Formula & Symmetry & System & Theory & Result \\
\hline
FeCoNi$_2$ & No. 166 & -0.5% biaxial strain parallel to (0001) & LDA (VWN) & electronic DOS in a window of about ±0.2 eV centered on the Fermi energy 1.129 states/eV per atom; ⟨v$_F$⟩ 2.941 10⁵ m/s; spin polarization near E$_F$ -56.49 %; maximum local spin moment 2.203 Bohr magnetons \\
MnAl$_2$B$_6$ & No. 166 & - & GGA-PBE & electronic DOS in a window of about ±0.2 eV centered on the Fermi energy 0.342 states/eV per atom; spin polarization near E$_F$ 81.60 %; maximum local spin moment 0.911 Bohr magnetons \\
CoAuInBi & No. 31 & [001]–[010] shear strain: +3% & r²SCAN & electronic DOS in a window of about ±0.2 eV centered on the Fermi energy 0.549 states/eV per atom; E$_{strain}$ 1.910 meV per atom; shearing stress 1.012 GPa \\
PbGe$_2$C & No. 156 & - & r2SCAN+rVV10 & electronic DOS in a window of about ±0.2 eV centered on the Fermi energy 0.398 states/eV per atom; ⟨v$_F$⟩ 6.269 10⁵ m/s \\
FeCoPdNi & No. 99 & - & GGA-PBE & electronic DOS in a window of about ±0.2 eV centered on the Fermi energy 0.941 states/eV per atom; spin polarization near E$_F$ -69.07 %; maximum local spin moment 2.784 Bohr magnetons \\
SbAl & No. 141 & - & GGA-PBEsol & electronic DOS in a window of about ±0.2 eV centered on the Fermi energy 0.518 states/eV per atom; ⟨v$_F$⟩ 10.59 10⁵ m/s \\
PbZnSe2 & R-3m & on the lattice of PbCdSe2 & LDA & electronic DOS in a window of about ±0.2 eV centered on the Fermi energy 0.052 states/eV per atom; second-order elastic constant C$_{11}$ 62.12 GPa; second-order elastic constant C$_{12}$ 43.28 GPa; second-order elastic constant C$_{13}$ 30.03 GPa; second-order elastic constant C$_{33}$ 80.04 GPa; second-order elastic constant C$_{44}$ 19.12 GPa \\
indium & No. 221 & - & PBEsol+D3(BJ) & electronic DOS in a window of about ±0.2 eV centered on the Fermi energy 0.497 states/eV per atom; ⟨v$_F$⟩ 13.91 10⁵ m/s; second-order elastic constant C$_{11}$ 119.9 GPa; second-order elastic constant C$_{12}$ 13.47 GPa; second-order elastic constant C$_{44}$ -6.99 GPa \\
ZrMoGeSi3 & Amm2 & - & LDA & electronic DOS in a window of about ±0.2 eV centered on the Fermi energy 0.403 states/eV per atom \\
VNbC$_2$ & No. 187 & - & GGA-PBE & electronic DOS in a window of about ±0.2 eV centered on the Fermi energy 0.608 states/eV per atom; ⟨v$_F$⟩ 4.200 10⁵ m/s \\
LaLuFe$_2$O$_6$ & No. 155 & - & r²SCAN & electronic DOS in a window of about ±0.2 eV centered on the Fermi energy 0.348 states/eV per atom; spin polarization near E$_F$ -30.92 %; maximum local spin moment 3.730 Bohr magnetons \\
TiNiSi$_4$ & No. 166 & - & GGA-PBEsol & electronic DOS in a window of about ±0.2 eV centered on the Fermi energy 0.342 states/eV per atom \\
half-Heusler LuAuSn & - & under uniaxial strain of -1.6% in the [001] direction & PW91 & electronic DOS in a window of about ±0.2 eV centered on the Fermi energy 0.077 states/eV per atom \\
Pt2ZnAg & P4/mmm & - & rSCAN & electronic DOS in a window of about ±0.2 eV centered on the Fermi energy 0.423 states/eV per atom \\
V2MoRu & Fm-3m & at 4.5 GPa & r²SCAN & electronic DOS in a window of about ±0.2 eV centered on the Fermi energy 0.424 states/eV per atom \\
ZrTiSi2 & Pmc21 & +1% uniaxial strain along [001] & LDA & electronic DOS in a window of about ±0.2 eV centered on the Fermi energy 0.318 states/eV per atom \\